Calculated properties

With DFT (r2SCAN), we obtain for La2Ce2O7 in Fd-3m a shear modulus μ of 65 GPa and an elastic modulus of 168 GPa.
Calculations on bcc Co with DFT (r2SCAN) yield a shear modulus μ of 104 GPa and an elastic modulus of 269 GPa. In experiments on Co (P63/mmc), the shear modulus is 79 GPa and the Young's modulus is 209 GPa (298 K).
Calculations on SrLi$_2$GeTe$_4$ in I$\bar{4}$2m, no. 121 with DFT (r2SCAN) yield a shear modulus μ of 14 GPa and an elastic modulus of 36 GPa.
Calculations on Zn$_2$HgSeS$_2$ in Cmc2$_1$, no. 36 with r²SCAN+rVV10 yield a shear modulus μ of 25 GPa and an elastic modulus of 67 GPa.
Calculations on Y3Pd2Si3 in Cmcm with DFT (r2SCAN) yield a shear modulus μ of 62 GPa and an elastic modulus of 155 GPa.
With r²SCAN+rVV10, we obtain for Zn$_3$CdO$_4$ in P$\bar{4}$3m, no. 215 a shear modulus μ of 29 GPa and an elastic modulus of 82 GPa.
Calculations on Nb3VS6 in P6322 with DFT (r2SCAN) yield a shear modulus μ of 75 GPa and an elastic modulus of 180 GPa.
Calculations on ZrSc$_2$O$_5$ in Cmcm, no. 63 with DFT (r2SCAN) yield a shear modulus μ of 66 GPa and an elastic modulus of 176 GPa.
With DFT (r2SCAN), we obtain for D024 HfPd3 in P63/mmc a shear modulus μ of 90 GPa and an elastic modulus of 235 GPa.
With r²SCAN+rVV10, we obtain for Bi$_3$GeS$_6$ in Cmc2$_1$, no. 36 a shear modulus μ of 14 GPa and an elastic modulus of 39 GPa.
With r²SCAN+U+rVV10, we obtain for ilmenite-type MnNaCl$_3$ a shear modulus μ of 14 GPa and an elastic modulus of 36 GPa.
Calculations on Nd11Rh4Cd9 in Cmmm with DFT (r2SCAN) yield a shear modulus μ of 27 GPa and an elastic modulus of 72 GPa.
Calculations on MnP$_2$O$_6$ in C2/c, no. 15 with r²SCAN+U yield a shear modulus μ of 38.8 GPa and an elastic modulus of 99.8 GPa.
With DFT (r2SCAN), we obtain for AuPtBa$_2$ in Amm2, no. 38 a shear modulus μ of 17 GPa and an elastic modulus of 45 GPa.
With r²SCAN+rVV10, we obtain for Sn$_5$AuAs$_4$ in I4/mmm, no. 139 a shear modulus μ of 34 GPa and an elastic modulus of 88 GPa.
Calculations on Sn$_2$Ag$_3$Si$_3$P$_6$ in I$\bar{4}$3m, no. 217 with DFT (r2SCAN) yield a shear modulus μ of 39 GPa and an elastic modulus of 100 GPa.